With PBEsol, we obtain for the Σ29 (520)[001] symmetric tilt grain boundary in diamond-cubic Si (remark: from thin grains and few k-points, so it can be tenths of an eV off) a highest occupied eigenvalue relative to the bulk VBM of -0.17 eV and an energy of the lowest empty state relative to the bulk conduction-band edge of 0.09 eV. With r²SCAN, we obtain for the (2̄01) twin grain boundary in monoclinic HfO₂ (remark: from thin grains and few k-points, so it can be tenths of an eV off; the two grains' band edges are offset, which narrows the gap) a highest occupied eigenvalue relative to the bulk VBM of 0.02 eV and an energy of the lowest empty state relative to the bulk conduction-band edge of 0.01 eV. With r²SCAN, we obtain for the Σ3 [11̄0] asymmetric tilt grain boundary joining the (110) and (114) planes in rocksalt MgO (remark: from thin grains and few k-points, so it can be tenths of an eV off; the two grains' band edges are offset, which narrows the gap) a highest occupied eigenvalue relative to the bulk VBM of 0.66 eV and an energy of the lowest empty state relative to the bulk conduction-band edge of -1.27 eV. Calculations on the Σ9 (114)[1-10] symmetric tilt grain boundary in diamond-cubic C with PBEsol (remark: from thin grains and few k-points, so it can be tenths of an eV off; a lower structure may exist; the cell has a built-in field) yield a highest occupied eigenvalue relative to the bulk VBM of -0.42 eV and an energy of the lowest empty state relative to the bulk conduction-band edge of -0.38 eV.